Simulation summary

TlCu2SbS4 in Ama2, temperature: 300 by Boltzmann equation in r2SCAN => mean lattice thermal conductivity in r2SCAN at 300 K 0.58 W/(m K), lattice thermal conductivity in its worst direction at 300 K by the Boltzmann equation in r2SCAN 0.54 W/(m K), ratio of the best direction's lattice thermal conductivity to the worst's at 300 K by the Boltzmann equation in r2SCAN 1.15, mean width of the phonons, as a share of their frequency, at 300 K by the Boltzmann equation in r2SCAN 6.45 %, share of the lattice thermal conductivity that is tunnelling between modes at 300 K by the Boltzmann equation in r2SCAN 23.25 %
orthorhombic K3Se3Cl in Amm2 by r2SCAN+rVV10 => shear modulus 9.5 GPa, Young's modulus 24.4 GPa
cubic Rh2La2O7 in Fd-3m by r2SCAN => volume 13.0 Å³/atom
rhombohedral SnGeSe2 in R3m by HSE06 => net moment 0.00 μB/atom
rhombohedral Ta7Hf3C6 in R-3m by r2SCAN, intrinsic part, bands filled at 300 K => spin Hall conductivity in r2SCAN with the spin along its own flow 32 ħ/e S/cm, spin Hall conductivity in r2SCAN -1026 ħ/e S/cm
rhombohedral Rh4Li3As in R-3m by r2SCAN => phonon-limited resistivity at 300 K along the best direction in r2SCAN 13.68 μΩ cm, ratio of the highest to the lowest resistivity by direction in r2SCAN 1.10, phonon-limited resistivity at 77 K by Ziman's formula in r2SCAN 2.73 μΩ cm, rise of the phonon-limited resistivity with temperature at 300 K in r2SCAN 0.354 % per K, Drude lifetime of the electrons at 300 K in r2SCAN 9.9 fs, plasma energy in r2SCAN 5.91 eV
rhombohedral ZrBa4O6 in R-3c by r2SCAN => shear modulus 39 GPa, Young's modulus 101 GPa
trigonal Mo2SiS6 in P-3m1 by r2SCAN+rVV10 => theoretical band gap 0.73 eV